DFT results

With r2SCAN meta-GGA, we obtain for TmTa₂B₆ (P6/mmm) a width of the hyperbolic range of photon energy of 0.00 eV, a chroma C* of 2, a lightness L* of 74.9, a redness a* of 2, a yellowness b* of 2 and a least plasma energy over polarisations of 6.25 eV.

With r2SCAN+rVV10, we obtain for SrSc₂O₂ (I4/mmm) a width of the hyperbolic range of photon energy of 0.19 eV, a chroma C* of 10, a lightness L* of 57, a redness a* of 7, a yellowness b* of 7 and a least plasma energy over polarisations of 1.76 eV.

With r2SCAN meta-GGA, we obtain for Sr₂Zn₅Si₃ (P4mm) a width of the hyperbolic range of photon energy of 0.51 eV, a chroma C* of 5, a lightness L* of 75.1, a redness a* of 2, a yellowness b* of -5 and a least plasma energy over polarisations of 2.12 eV.

With r2SCAN meta-GGA, we obtain for Sc3AgGa2 (P-3m1) a width of the hyperbolic range of photon energy of 0.00 eV, a chroma C* of 1, a lightness L* of 75.8, a redness a* of 1, a yellowness b* of 0.0 and a least plasma energy over polarisations of 2.47 eV.

Calculations on Sr₂SnBi₂ (Immm) with r2SCAN+rVV10 yield a width of the hyperbolic range of photon energy of 0.60 eV, a chroma C* of 2, a lightness L* of 76.8, a redness a* of 1, a yellowness b* of -2 and a least plasma energy over polarisations of 1.95 eV.

Calculations on Hf₅TaFe₆ (Cmmm) with r2SCAN meta-GGA yield a width of the hyperbolic range of photon energy of 0.00 eV, a chroma C* of 1, a lightness L* of 76, a redness a* of 1, a yellowness b* of -1 and a least plasma energy over polarisations of 3.10 eV.

Calculations on Y₄Si₃ (I4̄3d) with r2SCAN meta-GGA yield a width of the hyperbolic range of photon energy of 0.00 eV, a chroma C* of 9, a lightness L* of 74, a redness a* of 0.00, a yellowness b* of 9 and a share of sunlight that a flat surface absorbs of 50 %.

Calculations on Ta2Cr2C3 (C2/m) with r2SCAN meta-GGA yield a width of the hyperbolic range of photon energy of 0.00 eV, a chroma C* of 4, a lightness L* of 76.9, a redness a* of 1, a yellowness b* of 4 and a least plasma energy over polarisations of 1.85 eV.